DFT results

LaPdAu (111) surface [Cmcm] / r2SCAN meta-GGA / γ_surf 0.8 J m-2
Tl4SI2 [Pbam], (121) surface / r2SCAN+rVV10 (remark: perhaps lowered by a distortion) / γ_surf 0.2 J m-2
chalcopyrite copper aluminium disulphide (110) surface / r2SCAN+rVV10 / γ_surf 0.8 J m-2
CdZn4Se5 [I-4m2], (101) surface / r2SCAN+rVV10 / γ_surf 0.6 J m-2
TiIn (100) surface [P4/mmm] / r2SCAN meta-GGA / γ_surf 1.5 J m-2
Cs4KHg3F12 (110) surface [Im-3m] / r2SCAN meta-GGA / γ_surf 0.3 J m-2
Ti10Al3Sb3 (010) surface [Fmm2] / r2SCAN meta-GGA / γ_surf 1.8 J m-2
Zr2NiAl3 (01-12) surface [R-3m], spin polarization neglected / DFT (PBEsol) / γ_surf 2.1 J m-2
Ba4FeTaO8 (100) surface [Cmmm] / r2SCAN+U / γ_surf 0.5 J m-2
Cs4InI5 [I4], (121) surface / r2SCAN+rVV10 / γ_surf 0.2 J m-2
In3AlN4 (10-1) surface [Cm] / r2SCAN meta-GGA / γ_surf 1.6 J m-2
FeGe [C2/m], (311) surface / r2SCAN meta-GGA / γ_surf 1.3 J m-2
PbTi(BO3)2 (10-14) surface [R-3] / r2SCAN+rVV10 / γ_surf 0.8 J m-2
WFe2 [P63/mmc], (10-11) surface / r2SCAN meta-GGA / γ_surf 2.9 J m-2
Mn12Ge5 (20-25) surface [R32] / r2SCAN meta-GGA / γ_surf 1.4 J m-2
MgZrN2 (105) surface [I41/amd] / r2SCAN meta-GGA / γ_surf 1.6 J m-2
AgAlTe2 [I-42d], (110) surface / r2SCAN+rVV10 / γ_surf 0.4 J m-2
Fe2Ti2O7 [C2/m], (010) surface / r2SCAN+U / γ_surf 1.0 J m-2
GaAsSe (001) surface [Pnma] / r2SCAN+rVV10 / γ_surf 0.2 J m-2
Ti6PtGa [Pm-3], (312) surface / r2SCAN meta-GGA / γ_surf 2.1 J m-2
C6H14N4 [C2/c], (20-1) surface / r2SCAN+rVV10 / γ_surf 0.1 J m-2
natroxalate (sodium ethanedioate), (11-1) surface / r2SCAN meta-GGA / γ_surf 0.3 J m-2
LiCaFeN2 (102) surface [P21/c] / r2SCAN meta-GGA / γ_surf 1.0 J m-2
wolframite-type nickel(II) molybdate (111) surface / r2SCAN+U / γ_surf 0.8 J m-2
dicobalt carbide (Co2C) [Pnnm], (111) surface / r2SCAN meta-GGA / γ_surf 2.1 J m-2
CrB-type ThRu (010) surface / r2SCAN meta-GGA / γ_surf 0.9 J m-2
LaNiGa (101) surface [Pnma], spin polarization neglected / r2SCAN meta-GGA / γ_surf 0.9 J m-2
BaCa2Ti2O7 (100) surface [I4/mmm] / r2SCAN meta-GGA / γ_surf 1.1 J m-2
Li3YBi2 [P-3m1], (0001) surface / r2SCAN+rVV10 / γ_surf 0.6 J m-2
Zr8Bi (110) surface [I4/mmm] / r2SCAN meta-GGA / γ_surf 1.3 J m-2
Ba2SiSe4 (001) surface [P21/m] / r2SCAN+rVV10 / γ_surf 0.5 J m-2
Fe3In3Sn4 (100) surface [Im-3m] / r2SCAN meta-GGA / γ_surf 0.8 J m-2